Calculated properties

SevenNet-l3i5 (machine-learned potential) predicts that the (100) face of TiNbGeSi3 (space group C2) (6.3 Å thick layer) has a surface energy of 1.7 J/m².

PBEsol predicts that the (100) face of ordered Zr0.5Ti0.5O2 (space group Pmn21) (7.9 Å thick layer) (remark: doubtful: it includes the strain energy of another functional's geometry) has a surface energy of 0.5 J/m².

PET-OMat-S (machine-learned potential) predicts that the (11-20) face of PbCdTe2 (space group R-3m) (11.2 Å thick layer) has a surface energy of 0.2 J/m².

PBE gives the (100) face of ordered Ga0.8Al0.2As0.8Sb0.2 (space group Imm2) (4.1 Å thick layer) a surface energy of 0.4 J/m².

PBEsol predicts that the (001) surface of TaSTe (space group I-4m2) (5.2 Å film) has a surface energy of 0.5 J/m².

Experiment gives Au (Fm-3m) a mean surface energy of 1.4 J/m² (solid-vapor). PET-OMat-S (machine-learned potential) gives the (110) face of fcc gold (8.7 Å thick layer) a surface energy of 0.8 J/m².

PBE predicts that the (001) face of tetragonal strontium molybdate (9.1 Å thick layer) has a surface energy of 0.4 J/m².

LDA gives the (11-20) face of ordered Sc0.75In0.25N (space group R-3m) (8.1 Å thick layer) (remark: doubtful: it includes the strain energy of another functional's geometry) a surface energy of 2.7 J/m².

PBEsol predicts that the (110) face of V3GeN (space group Cmcm) (11.5 Å thick layer) has a surface energy of 2.6 J/m².

When ZrO2 (monoclinic, P21/c) is measured, the mean surface energy is 2.9 J/m² (surface enthalpy, hydrated surface, averaged over facets, calorimetry on nanoparticles). PBEsol gives the (100) surface of ZrO2 (space group Pca21) (10.5 Å film) (remark: doubtful: the cells may differ in a second way, such as a distortion that only some of them made, so their differences needn't come from the stated change) a surface energy of 1.4 J/m².

PET-OMat-S (machine-learned potential) gives the (100) face of PtCuAl4 (space group I422) (9.2 Å thick layer) a surface energy of 1.2 J/m².

RPBE gives the (11-20) face of MgScGaO4 (space group R3m) (8.2 Å thick layer) (remark: doubtful: it includes the strain energy of another functional's geometry) a surface energy of 1.0 J/m².